Computed values

1. trigonal Zn<sub>3</sub>S<sub>2</sub>Se [P31m], (10-10) surface plane, 17.3 Å slab: r2SCAN+SOC (remark: doubtful: it includes the strain energy of another functional's geometry) surface energy 0.42 J/m²
2. cubic lithium hexahydridoplatinate(IV) (Li<sub>2</sub>PtH<sub>6</sub>) [Fm-3m], In<sub>Pt</sub>, 1 in every 8 substituted: LDA (remark: doubtful: it includes the strain energy of another functional's geometry) substitution energy 5.81 eV
3. Ti3Cr3CN5 [P3m1], neutral Cr vacancy (site 3 of 3), 48-atom cell: v2-sregTM (remark: not the ground state) density of states within about 0.4 eV of the Fermi level 0.482 states/eV per atom, spin polarisation near the Fermi level 42.88 %, net spin moment of the cell 27.39 μB, largest spin moment on one atom 2.660 μB
4. trigonal germanium (Ge) [P-3m1], substitutional vanadium atom, 1 in every 36 substituted: B3LYP (remark: doubtful: the run may have ended in a false, metastable or unconverged electronic or spin state) net spin moment of the cell 5 μB, largest spin moment on one atom 2.395 μB